Computed values

Ni3Ru2Si10 in I4/mmm, no. 139 by PET-OMat-S (machine-learned potential) -> lowest optical phonon at the zone centre (negative if imaginary) 70.33 cm⁻¹
S7SeTi2W2 in Cm, no. 8 by GFN1-xTB (tight binding) -> lowest optical phonon at the zone centre (negative if imaginary) 14.63 cm⁻¹
cristobalite-type BPO4 in I-4, +2.25% biaxial strain in the (001) plane by MACE-MPA-0+D3(BJ) (machine-learned potential) -> lowest optical phonon at the zone centre (negative if imaginary) 212.4 cm⁻¹
In3NP2 in P3m1, no. 156 by GGA-PBE -> lowest optical phonon at the zone centre (negative if imaginary) 43.79 cm⁻¹